DFT results

1. BaCaN₂H₂ (I4/mcm): DFT-HSE06 ΔEf -0.6 eV atom⁻¹
2. FeAsO₄ (Cmmm): r²SCAN+U calculated density 5.46 g cm⁻³; vs lab value: FeAsO4 (monoclinic, P21/c): density = 4.32 g/cm³ (single crystal, specific gravity)
3. Rb₂CoS₃ (C2/m), compare: mixture: DFT-PBEsol V0 (PBEsol) 27.93 Å3/atom, E_f (PBEsol) -0.688 eV atom⁻¹, maximum local magnetic moment (PBEsol) 1.84 μ_B
4. Co₃CrO₄(OH)₄ (P2₁2₁2₁): DFT-r2SCAN calculated density 5.36 g cm⁻³, decomposition energy (negative if stable) 54 meV per atom, cohesive energy 4.47 eV atom⁻¹
5. As₂O₃ (P3̄m1): DFT-PBE net spin moment 0.0 μB/atom
6. MgCu₂ZnAs₂ (P4mm): DFT-HSE06 calculated density 6.27 g cm⁻³
7. SrSi₂ (P3̄m1): DFT-r2SCAN net spin moment 0.0 μB/atom
8. Cs₂ZnMnO₄ (Pc): r²SCAN+U net spin moment 0.4 μB/atom